Computed values

Within PBE, Y3Si6N11 (space group P4bm) (+2% axial strain in the [001] direction) is found to have a me* of 0.94 m_0.
Within revPBE, rock salt strontium monoselenide (space group Fm-3m) (+2.4% axial strain in the [001] direction) (remark: doubtful) is found to have a me* of 0.39 m_0.
SnSeS (space group P1) (-0.5% biaxial strain in the (001) plane) was studied in LDA (remark: doubtful), where its me* equals 0.29 m_0.
Mg4SnGeSi2O12 (space group P1) (-1% biaxial strain in the (100) plane) was studied in LDA, where its me* equals 0.46 m_0.
InGaAl2O6 (space group Cm) was studied in GLLB-SC, where its me* equals 0.36 m_0.
Within PBE+D3(BJ), In2TeSe (space group Cm) (-3.6% biaxial strain parallel to (001), zero out-of-plane strain) is found to have a me* of 0.09 m_0.
CdHgCl2Br2 (space group P21/m) (uniaxially strained by +1.6% along [010], zero transverse strain) was studied in vdW-DF2, where its me* equals 0.34 m_0.
Sn2ZrTiO6 (space group P4mm) was studied in PBEsol, where its me* equals 0.34 m_0.